When CsNb2PS10 [Pc] is calculated with r2SCAN+rVV10 shifted to the HSE06 gap, the refractive index n at 589 nm for polarisation normal to (100) is 2.42, the refractive index along the b axis at 589 nm is 2.55 and the n (E ∥ c, λ = 589 nm) is 2.78.
When LuCuW2O8 [P2/c] is calculated with r2SCAN shifted to the HSE06 gap, the refractive index along the b axis at 589 nm is 2.50, the 589 nm refractive index along an indicatrix axis inclined at 36° to a is 2.83 and the refractive index at 589 nm at 11° to the c axis is 3.05.
We ran r2SCAN+U shifted to the HSE06 gap on CrTaO4 [C2/m] and found that its 589 nm refractive index along an indicatrix axis inclined at 8° to a is 2.05, its refractive index along the b axis at 589 nm is 2.08 and its refractive index at 589 nm nearly normal to the ab plane is 2.15.
We ran r2SCAN+rVV10 shifted to the HSE06 gap on Tl2BeGeTe4 [I-42m] and found that its index of refraction at 589 nm for light polarized perpendicular to the c-axis is 3.81 and its n (E ∥ c, λ = 589 nm) is 4.89.
We ran r2SCAN+rVV10 shifted to the HSE06 gap on AgBr5 [P2_1/m] and found that its refractive index at 589 nm at 47° to the c axis is 1.76, its 589 nm refractive index along an indicatrix axis inclined at 33° to a is 3.01 and its refractive index along the b axis at 589 nm is 3.20.
We ran r2SCAN+U shifted to the HSE06 gap on Ba4Co6F19 [C2] and found that its n (E ∥ c, λ = 589 nm) is 3.73, its refractive index along the b axis at 589 nm is 1.39 and its refractive index n at 589 nm for polarisation normal to (100) is 1.57.
When K3Sm3ThSe8 [R-3m] is calculated with r2SCAN+rVV10 shifted to the HSE06 gap, the index of refraction at 589 nm for light polarized perpendicular to the c-axis is 2.53 and the n (E ∥ c, λ = 589 nm) is 2.29.
We ran r2SCAN shifted to the HSE06 gap on YHTe [P-6m2] and found that its index of refraction at 589 nm for light polarized perpendicular to the c-axis is 3.35 and its n (E ∥ c, λ = 589 nm) is 3.49.
When Ce(IO3)4 [P42/n] is calculated with r2SCAN+rVV10 shifted to the HSE06 gap, the index of refraction at 589 nm for light polarized perpendicular to the c-axis is 2.18 and the n (E ∥ c, λ = 589 nm) is 2.31.
We ran r2SCAN+rVV10 shifted to the HSE06 gap on CsLiTcI6 [P312] and found that its index of refraction at 589 nm for light polarized perpendicular to the c-axis is 3.12 and its n (E ∥ c, λ = 589 nm) is 2.46.
We ran r2SCAN shifted to the HSE06 gap on Cs4B9S9 [P-1] and found that its refractive index at 589 nm for light polarized at 18° to b is 1.97, its 589 nm refractive index along an indicatrix axis inclined at 34° to a is 1.98 and its refractive index at 589 nm at 44° to the c axis is 1.99.
We ran r2SCAN shifted to the HSE06 gap on Rb3TcO3 [Cmcm] and found that its n (E ∥ a, λ = 589 nm) is 1.87, its refractive index along the b axis at 589 nm is 1.85 and its n (E ∥ c, λ = 589 nm) is 1.97.